According to DFT (r2SCAN), MgLa$_{3}$Al$_{2}$ (space group P4/mmm) has a lattice constant a of 3.798 Å, a lattice constant c of 12.06 Å, a density of 4.726 g/cm³, a mean distance to the nearest neighbour of 3.308 Å and a shortest distance between two atoms of 3.260 Å.
According to hybrid DFT (HSE06), Nb2WSi2 (space group P4/mbm) has a volume of 15.1 Å³ per atom.
According to DFT (r2SCAN), NaAlSi (space group P4/nmm) has a density of states within about 0.2 eV of the Fermi level of 0.105 states/eV per atom.
According to hybrid DFT (HSE06), Ti4FeCoIn2 (space group P-1) (remark: doubtful: it includes the strain energy of another functional's geometry) has an energy of mixing from Ti2CoIn and Ti2FeIn in the C2/m structure of 17.22 meV/atom.
According to HSE12s, a Zr dopant on a Nb site (12-fold site) in Nb$_{5}$Se$_{4}$ (space group I4/m) (1 in 15) has a density of states within about 0.4 eV of the Fermi level of 0.424 states/eV per atom.
At the DFT-PBEsol level, the (110) surface plane of beta-RbCrCl$_{3}$ (12.0 Å film) (remark: not the ground state) shows an ionization potential of 3.26 eV.
At the HSEsol level, the (100) surface of Pd8Au (space group I4/mmm) (16.5 Å film) shows a computed band gap of 0.00 eV.
According to MS1, the (100) surface plane of InAl$_{8}$ (space group I4/mmm) (8.8 Å film) (remark: doubtful: it includes the strain energy of another functional's geometry) has a surface energy of 0.92 J/m².
At the DFT-PBEsol level, the (101) surface plane of NiGe$_{4}$ (space group P4/nbm) (7.6 Å film) shows a work function of 4.42 eV.
According to DFT (r2SCAN), the (100) surface plane of Na$_{2}$ZnSiSe$_{4}$ (space group I$\bar{4}$) (6.7 Å film) has an electron affinity of 3.14 eV.
At the DFT-PBEsol level, a (001) film of PaCl4 (about 8 Å thick) (remark: doubtful) shows a work function of 4.59 eV.
According to DFT (r2SCAN), CaMg$_{2}$Al$_{2}$N$_{4}$ (space group Cm) has a lattice constant a of 11.28 Å, a lattice constant b of 3.265 Å and a lattice constant c of 8.025 Å.
According to rev-vdW-DF2, a neutral Sn-on-Pt antisite (site 4 of 4) in Pt9ZnSn2 (space group P4/mmm) (24-atom cell, from the pure elements) (remark: doubtful: it includes the strain energy of another functional's geometry) has a formation energy of 0.64 eV.
At the hybrid DFT (HSE06) level, Ti$_{4}$TaGe$_{3}$ (space group C2/c) shows a density of states within about 0.4 eV of the Fermi level of 0.493 states/eV per atom.
According to hybrid DFT (HSE06), the (100) surface of AgBiSTe (space group P4/nmm) (9.4 Å film) (remark: doubtful: it includes the strain energy of another functional's geometry) has a surface energy of 0.05 J/m².
At the DFT (r2SCAN) level, a (001) film of Pd6NiAl2 (about 12 Å thick ({110} on the underlying tetragonal axes), with In for the outermost Al) shows a density of states within about 0.2 eV of the Fermi level of 0.565 states/eV per atom.